Calculated properties

the overall deposition reaction Ir(CH2CHCH2)(CO)3(g) + 6 H2O(g) → Ir(s) + 3 CO2(g) + 3 CO(g) + 17/2 H2(g) was studied in ωB97M-V with measured sublimation enthalpies (remark: this method missed its lab check), where its reaction enthalpy ΔH at T = 298 K equals 3.34 eV.
Within DFT (PBEsol), an isolated Ag atom adsorbed on diamond(111) capped by a full monolayer of H, one per top C atom (remark: the same calculation in r2SCAN+rVV10 missed its lab check on metal adatoms) is found to have an adatom binding energy relative to the free atom (negative = bound) of -0.286 eV.
The band of the Al-O stretch of O bonded to Al, C and two Mo (mixed with the rock of CH3 bonded to C; skeletal bend at Mo bonded to Al, 10 Mo and O; the lower in wavenumber of 2 such; one mode per cell) at the reacting site after the step AlMe2(OiPr) → AlMe(OiPr)* + Me* on bare Mo(110) (1.1 nm² cell) was studied in rev-vdW-DF2 (remark: not checked against measurements; the product may have lower forms), where its surface-normal component of the infrared intensity per cell equals 0.6 km/mol.
The (V_N + Ca_Al) complex in wurtzite aluminum nitride (charge +1, spin 1/2, about Cs symmetry, nucleus: N with 4 Al at 1.82 to 1.90 Å, 1.82 Å from the atom with the most spin, mean of 2 alike) was studied in DD-PBE0 on HSE06 geometries, where its ¹⁴N isotropic hyperfine coupling constant equals 6.45 MHz, its axial part b of the ¹⁴N hyperfine interaction (A∥ = a_iso + 2b) equals 1.67 MHz, its ¹⁴N nuclear quadrupole coupling constant equals 0.17 MHz and its N↑ − N↓ in the atom's Voronoi cell equals 0.033 electrons.
the dissociation of adsorbed SiH2I2 into adsorbed SiH2I and I on the Si-terminated (111) surface of C54-phase TiSi2 with 8.8 preadsorbed Si atoms per nm² (cell cross-section 1.36 nm^2) was studied in harmonic transition-state theory on RPBE//rev-vdW-DF2, where its log10 of the reverse reaction rate per site in s⁻¹ at unit coverages and 300 °C equals 1.5 and its log10 of the reaction probability per incident gas molecule at 300 °C equals -12.2.
The (Zn_Ga + Be_Ga) complex in wurtzite gallium nitride (charge -1, spin 1/2, about C1 symmetry, nucleus: Ga with 4 N at 1.94 to 1.97 Å, 3.45 Å from the atom with the most spin) was studied in PBEsol on HSE06 geometries, where its ⁶⁹Ga quadrupole coupling constant equals -9.53 MHz and its N↑ − N↓ in the atom's Voronoi cell equals -0.001 electrons.
Within HSE06 on r2SCAN geometries, an O atom (bonded to 4 In; 3.38 Å from the defect) at interstitial H (charge +1; as a hydroxyl; nearest metals In at 2.4 Å, In at 2.6 Å, In at 2.7 Å, In at 2.8 Å and In at 3.1 Å) in amorphous In-Ga-Zn-O (In:Ga:Zn = 10:1:1) (remark: such values missed their lab check; a learned potential made the glass) is found to have an oxygen-17 quadrupolar coupling C_Q of -1.88 MHz.
Within DD-r2SCAN, a vacancy of Si in ZrSiO4 (I41/amd) (net spin 0 μB at charge -2 and 1 μB at charge -3, in a metastable form at charge -2) (remark: one charge is never the lowest (negative U); a lower electronic state was found; such values missed their lab check) is found to have an E_rel (q = -2, from the q = -3 geometry) of 2.63 eV and an E_rel (q = -3, from the q = -2 geometry) of 5.02 eV.
Within optB88-vdW//rev-vdW-DF2, RuCl4 adsorbed on Al-terminated RuAl(100) precovered with 5.6 Cl per nm² (cell cross-section 1.07 nm^2) (remark: the same calculation in rev-vdW-DF2 missed its lab check on clean surfaces; the search may have missed a lower arrangement of the layer) is found to have an energy of adsorption (negative = exothermic) of -4.96 eV and a ΔΔE_ads vs. clean surface (positive = weaker binding) of 1.98 eV.
the reaction 2 AlH3(N(CH3)3)(g) + NiCp(NO)(g) → NiAl(s) + AlCp(g) + 2 N(CH3)3(g) + 1/2 H2(g) + NH3(g) + H2O(g) was studied in ωB97M-V with measured sublimation enthalpies and rev-vdW-DF2's formation energy of the solid (remark: this method missed its lab check), where its reaction enthalpy ΔH at T = 298 K equals -5.00 eV.
the gas-phase dissociative ionization e⁻ + Hf(OMe)4(NMe3) → Hf(OMe)3(NMe3) + OCH3⁺ (rearranged) + 2 e⁻ was studied in ωB97M-V//ωB97X-D3(BJ) (remark: not checked against measurements), where its thermochemical threshold at 0 K equals 12.37 eV.
Within G0W0@ωB97X-D3(BJ)//ωB97X-D3(BJ), gaseous SiMeI (name: iodo(methyl)silicon) (remark: not checked against measurements) is found to have a BE of occupied level 6 (levels counted from the highest, degeneracies grouped) of 21.2 eV and a BE of occupied level 7 (levels counted from the highest, degeneracies grouped) of 22.8 eV.
Within r2SCAN molecular dynamics, a primary Al recoil in cubic aluminum antimonide (F-43m) (144-atom simulation box at 0 K, individual trajectory at recoil energy 7.57 eV, 4 bonded Sb neighbours, impulse along [0.34 0.92 -1] at 49° to the direction towards one of them, Al atom 4.2 Å forward along the recoil axis and 1.1 Å off it) is found to have a number of surviving Al vacancies of 1, a number of surviving Sb vacancies of 0.00, a final N_int + N_off-site + N_antisite of 1, a number of atoms that replaced another atom of the same element of 0.00 and a final displacement of the primary knock-on atom of 5.2 angstrom.
a threefold-coordinated Ga atom with one dangling bond and three N neighbours, near the interface between SiO2 and the polar faces of Al0.25Ga0.75N (0.6 Å into the Al0.25Ga0.75N from interface 1, the metal face, (0001), of Al0.25Ga0.75N against SiO2, total charge 0, reaction: among the atoms of Ga-Cl + H2O, a step that breaks Al-Cl and forms Al-O) was studied in HISS (remark: one path at one site in one model; the reactants have a lower arrangement; not checked against measurements), where its initial-state energy relative to the isolated neutral passivated site and gas-phase H2O equals 0.11 eV.
Within ωB97M-V/SMD//B3LYP-D4, the breaking of the silicon-silicon bond in SiH2(OH)-SiH3 (a molecular model of silicon) by the NH2O⁻ ion in water (extra explicit waters: 3, etchant: 1 M, mechanism: associative) (remark: this method missed its lab check) is found to have an electronic energy of the reactant complex relative to the isolated reactants of -77.5 kJ mol⁻¹, a TS1 electronic energy relative to the free reactants (Si-O bond forms) of -55.0 kJ mol⁻¹, an electronic energy change from the separated reactants to the first intermediate (adduct) of -75.9 kJ mol⁻¹, a second-transition-state electronic energy ΔE measured from the isolated reactants (Si–Si bond scission) of -45.1 kJ mol⁻¹, a ΔE_elec of INT2 (bond broken, new group on the center) vs. separated reactants of -66.9 kJ mol⁻¹ and a TS3 electronic energy (H transfer, vs. free reactants) of -51.8 kJ mol⁻¹.
Within PBEsol on r2SCAN geometries, the recoil ejection of Hf from the surface of fluorinated m-HfO2 (001) with bridging F at 7.6 per nm² (kick 25° from the outward normal at a random open azimuth to the Hf atom, which has 4 Hf-O and 2 Hf-F bonds to the surface and lies 1.13 Å below the highest atom, 1.06 nm² cell at 0 K) (remark: not checked against measurements) is found to have a rigid dissociation energy for loss of neutral Hf (no atoms relaxed) of 25.34 eV.